Computed values

Within PBE0-D3(BJ)/SMD//B3LYP-D4, the aqueous cleavage of the Si-O bond of Si(OH)3-OB(OH)2 (a cluster model of borosilicate glass) by HF2⁻ with NH4⁺ (associative route in 1 M pre-associated etchant with 3 extra explicit solvent waters) (remark: this method missed its lab check) is found to have a Gibbs free energy of the reactant complex relative to the separated reactants at 25 °C of 1.7 kJ/mol, an activation free energy from the separated reactants to the first transition state (Si–F bond formation) at 25 °C of 40.3 kJ/mol, a free energy of intermediate 1 (adduct) at 25 °C with respect to the separated reactants of 25.4 kJ/mol, a ΔG(TS2, 2 H transfers) vs. separated reactants at 25 °C of 33.5 kJ/mol, a Gibbs free energy of the second intermediate (adduct) relative to the separated reactants at 25 °C of 30.0 kJ/mol and a Gibbs free energy of TS3 (Si-O bond cleavage) relative to the separated reactants at 25 °C of 34.5 kJ/mol.

Within ωB97M-V/C-PCM//B3LYP-D4, Si–O scission in SiO2 by F⁻(aq) with NH4⁺(aq) (cluster model: Si(OSiH3)(OH)F-OSiH3) (associative route in 1 M pre-associated etchant with 3 extra explicit solvent waters) (remark: this method missed its lab check) is found to have a Gibbs free energy of the reactant complex relative to the separated reactants at 25 °C of 15.5 kJ/mol, a free energy of intermediate 1 (adduct) at 25 °C with respect to the separated reactants of 0.4 kJ/mol, a Gibbs free energy of the second intermediate (adduct) relative to the separated reactants at 25 °C of 59.3 kJ/mol, a Gibbs free energy of TS3 (Si-O bond cleavage) relative to the separated reactants at 25 °C of 58.3 kJ/mol and a ΔG(separated reactants → product complex) at 25 °C of 11.7 kJ/mol.

Within PBE0-D3(BJ)/SMD//B3LYP-D4, the aqueous cleavage of the Si-N bond of SiCl(OH)2-NHSiH3 (a cluster model of nitride with leftover Cl) by HF with HCl (associative route in 1 M pre-associated etchant with 3 extra explicit solvent waters) (remark: this method missed its lab check) is found to have a Gibbs free energy of the reactant complex relative to the separated reactants at 25 °C of 13.4 kJ/mol, an activation free energy from the separated reactants to the first transition state (Si–F bond formation) at 25 °C of 43.8 kJ/mol, a G(adduct intermediate) − G(separated reactants) at 25 °C of -20.9 kJ/mol, a ΔG(isolated reactants → transition state 2) for cleavage of the Si–N bond at 25 °C of 3.7 kJ/mol and a ΔG(separated reactants → product complex) at 25 °C of -65.2 kJ/mol.

Within PBE0-D3(BJ)/SMD//B3LYP-D4, the aqueous cleavage of the Si-N bond of Si(OPO(OH)2)(OH)2-NHSiH3 (a cluster model of nitride in phosphoric acid) by OH⁻ with N(CH3)4⁺ (associative route in 1 M pre-associated etchant with 3 extra explicit solvent waters) (remark: this method missed its lab check) is found to have a Gibbs free energy of the reactant complex relative to the separated reactants at 25 °C of -100.7 kJ/mol, a G_rel of the Si–O bond-forming, H-transfer transition state TS1 (25 °C, zero at separated reactants) of -35.6 kJ/mol, a G(adduct intermediate) − G(separated reactants) at 25 °C of -98.9 kJ/mol, a ΔG(isolated reactants → transition state 2) for cleavage of the Si–N bond at 25 °C of -88.5 kJ/mol and a ΔG(separated reactants → product complex) at 25 °C of -135.4 kJ/mol.

Within ωB97M-V/SMD//B3LYP-D4, the oxidation of the Si-C bond in the SiC-or-SiCO model cluster Si(OH)F2-CH2SiH3 by H2O2 in the presence of F⁻ in water (+3 explicit H2O, [preassociated etchant] = 1 M, stepwise oxidation) (remark: this method missed its lab check) is found to have a Gibbs free energy of the reactant complex relative to the separated reactants at 25 °C of 9.6 kJ/mol, an activation free energy from the separated reactants to the first transition state (Si–F bond formation) at 25 °C of 20.4 kJ/mol, a free energy of intermediate 1 (adduct) at 25 °C with respect to the separated reactants of -4.8 kJ/mol, a Gibbs free energy of TS2 (Si–O bond formation and 3 H transfers) relative to the separated reactants at 25 °C of 66.9 kJ/mol, a Gibbs free energy of the second intermediate (adduct) relative to the separated reactants at 25 °C of 31.7 kJ/mol and a ΔG(separated reactants → product complex) at 25 °C of -323.9 kJ/mol.

Within PBE0-D3(BJ)/SMD//B3LYP-D4, the aqueous cleavage of the Si-O bond of Si(OSiH3)(OH)F-OSiH3 (a cluster model of SiO2) by H2PO4⁻ (3 further explicit waters, etchant at 1 mol/L, associative path) (remark: this method missed its lab check) is found to have a Gibbs free energy of the reactant complex relative to the separated reactants at 25 °C of -2.1 kJ/mol, an activation free energy from the separated reactants to the first transition state (Si–O bond formation) at 25 °C of 22.6 kJ/mol, a G(adduct intermediate) − G(separated reactants) at 25 °C of 15.2 kJ/mol, a free-energy change from the separated reactants to the second transition state (Si–O bond scission accompanied by hydrogen transfer) at 25 °C of 35.1 kJ/mol and a ΔG(separated reactants → product complex) at 25 °C of 12.4 kJ/mol.

Within DLPNO-CCSD(T)/CBS//B3LYP-D4 plus ωB97M-V/SMD solvation, the aqueous cleavage of the Si-B bond of SiH2(OH)-BH3⁻ (a cluster model of boron-doped silicon) by HF2⁻ with NH4⁺ (explicit solvation by 3 extra waters, 1 molar etchant in preassociated form, direct channel, not via an adduct) (remark: this method missed its lab check) is found to have a Gibbs free energy of the reactant complex relative to the separated reactants at 25 °C of 22.8 kJ/mol, a free energy of TS1 (H transfer) relative to isolated reactants at 25 °C of 96.1 kJ/mol, a G_rel (intermediate, scissile bond intact, 25 °C, zero at separated reactants) of 40.0 kJ/mol and a ΔG(separated reactants → product complex) at 25 °C of -98.2 kJ/mol.

Within LC-ωPBE-D3(BJ)/SMD//B3LYP-D4, the aqueous cleavage of the Si-Si bond of Si(NH2)3-SiH3 (a cluster model of silicon-rich nitride) by water (extra explicit H2O: 3, medium: pure water, mechanism: associative) (remark: this method missed its lab check) is found to have a Gibbs free energy of the reactant complex relative to the separated reactants at 25 °C of 10.4 kJ/mol, a G_rel of the Si–O bond-forming, H-transfer transition state TS1 (25 °C, zero at separated reactants) of 69.9 kJ/mol, a free energy of intermediate 1 (adduct) at 25 °C with respect to the separated reactants of -8.0 kJ/mol, a free energy of the Si–Si cleavage transition state TS2 at 25 °C relative to the reactants at infinite separation of 53.6 kJ/mol, a G(INT2) − G(separated reactants) at 25 °C (bond broken, new group on the center) of 29.5 kJ/mol and a free energy of the H-transfer transition state TS3 relative to the isolated reactants at 25 °C of 38.3 kJ/mol.